Calculated properties

DFT-HSE06 predicts that lanthanum scandium arsenide (La<sub>5</sub>ScAs<sub>6</sub>) (space group C2/m) (on the lattice of La5ScSb6) has a computed E<sub>g</sub> (direct) of 0.979 eV.